Simulation summary

formula & symmetry & system & functional & shortest Zn–Zn distance [Å] \\
\hline
cubic Li4Pt4ZnGa7 & Fd-3m, no. 227 & large pair separation & PBEsol & 5.273 \\